compound, space group, system, method, remark, result
ScIn2GaN4, C2/m, "(010) slab, 6.4 Å thick film", GGA-PBEsol, -, E_surf 1.80 J m-2
Ca4ZnAl, P4/mmm, "(110) slab, 10.4 Å thick film", r²SCAN, doubtful, density of electronic states g(E) within roughly 0.2 eV on either side of the Fermi level 0.750 states/eV per atom
CuRu11Ir15Co9, P31m, -, r²SCAN+rVV10, -, density of electronic states g(E) within roughly 0.4 eV on either side of the Fermi level 0.961 states/eV per atom; spin polarization near the Fermi level -1.56 %; maximum local spin moment 1.960 Bohr magnetons
Ni2Ga2Al, P-3m1, "(11-20) slab, 8.0 Å thick film", HISS+SOC, -, density of electronic states g(E) within roughly 0.2 eV on either side of the Fermi level 0.312 states/eV per atom
V4SnC2Se, P-6m2, "P substitutional on C, 1 out of 8", vdW-DF-C09, doubtful: it includes the strain energy of another functional's geometry, substitutional energy 0.60 eV
YSc4AlN6, Pmmm, -, sX-LDA, -, calculated widest band gap in the vicinity of the Fermi level 0.941 eV; calculated gap between the highest occupied and lowest unoccupied levels 0.941 eV
CaV2O5, P21/m, "Se substitutional on O (next to 3 V), 1 out of 20", MS-B86bl, -, total magnetic moment per cell 0.004 Bohr magnetons; maximum local spin moment 0.999 Bohr magnetons
YIr4B4, P42/n, "C substituting for B, 1 in 16", r²SCAN, -, density of electronic states g(E) within roughly 0.4 eV on either side of the Fermi level 0.280 states/eV per atom
corundum-type diindium trisulfide, -, "Bi substitutional on S, 1 out of 18", r²SCAN+D3(BJ), -, substitutional energy 3.08 eV
BaOsF6, R-3m, "Pb substitutional on Ba, 1 out of 4", r²SCAN+rVV10, -, substitutional energy 5.56 eV
beta′-Mg9Si5, -, "Pt substitutional on Si (site 3 of 3), 1 out of 10", LDA, -, density of electronic states g(E) within roughly 0.4 eV on either side of the Fermi level 0.255 states/eV per atom
anticotunnite dicesium sulfide, -, "neutral Cs vacancy defect (4-fold site), 48-atom simulation cell, Cs-rich chemical potentials", r²SCAN+SOC, doubtful: it includes the strain energy of another functional's geometry, formation energy 2.62 eV
Ca2MgS3, Immm, "(010) slab, 13.8 Å thick film", GGA-PBEsol, -, E_surf 0.45 J m-2
RbNa2TaSe4, I-42m, "(100) surface, 11.3 Å film", HSE, -, ionization potential (IP) 6.32 eV
ordered GeSe0.25Te0.75, Cm, "neutral Se vacancy defect, 32-atom supercell, referenced to the pure elements", PET-MAD-S 1.6 (machine-learned potential), -, formation energy 2.18 eV
ordered In0.6Ga0.4N, I-4m2, "P substitutional on N (next to 4 Ga), 1 out of 25", GGA-PBEsol, -, substitutional energy 1.12 eV
Heusler TiPd2Al, Fm-3m, "(110) slab, 19.7 Å thick film", SOGGA, -, calculated VBM–CBM gap 0.00 eV
RbLiTeCl6, P312, "neutral native Li interstitial, 27-atom supercell, referenced to the pure elements", GGA-PBEsol, -, formation energy -1.29 eV
Bi2Se2Te, -, 2D sheet, BLYP, doubtful, EA 4.11 eV
V4Rh, C2/m, "(010) slab, 6.2 Å thick film", r²SCAN, -, E_surf 2.84 J m-2
scheelite-type lithium scandium tetrafluoride, -, "(001) slab, 7.5 Å thick film", HSE12s, -, ionization potential (IP) 11.38 eV
ZrPd6In, P4/mmm, -, r²SCAN, -, density of electronic states g(E) within roughly 0.4 eV on either side of the Fermi level 0.352 states/eV per atom
Mn2CoAl, F-43m, -, N12, "doubtful: the moment doesn't fit the electron count, so bands are partly filled on this k-mesh", calculated gap between the highest occupied and lowest unoccupied levels 0.000 eV
BaZnTe2O7, Ama2, -, HISS, -, calculated widest band gap in the vicinity of the Fermi level 4.787 eV; calculated gap between the highest occupied and lowest unoccupied levels 4.787 eV
SrPd4Si4, I4/m, "(101) surface, 8.0 Å film", r²SCAN, -, density of electronic states g(E) within roughly 0.2 eV on either side of the Fermi level 0.342 states/eV per atom
V5MoFe4, P4/mmm, -, r²SCAN, doubtful, density of electronic states g(E) within roughly 0.2 eV on either side of the Fermi level 0.696 states/eV per atom; spin polarization near the Fermi level 18.49 %; maximum local spin moment 2.624 Bohr magnetons
Ti8Ta2Rh, P-1, -, GGA-PBEsol, -, density of electronic states g(E) within roughly 0.4 eV on either side of the Fermi level 1.387 states/eV per atom
Ba4Ta2O9, P63/m, -, HSEsol, -, calculated widest band gap in the vicinity of the Fermi level 5.568 eV; calculated gap between the highest occupied and lowest unoccupied levels 5.568 eV
Fe4NiInGa, Cm, -, GGA-PBEsol, -, crystallographic density Dx 8.857 g/cm^3; average nearest-neighbor distance ⟨dNN⟩ 2.408 Å; mean bond length at the Ga site for 14-fold coordination 2.715 Å; mean bond length at the In site for 14-fold coordination 2.764 Å
BaAg5Ga2, Immm, "(010) slab, 3.8 Å thick film", r²SCAN+D4, -, E_surf 0.94 J m-2
W2S2SeTe, P3m1, "As substitutional on Te (site 2 of 2), 1 out of 6", PET-OMat-S (machine-learned potential), doubtful: it includes the strain energy of another functional's geometry, substitutional energy -0.01 eV
Ga2Al2NP3, Cm, "(010) surface, 5.5 Å film", r²SCAN+SOC, -, E_surf 0.96 J m-2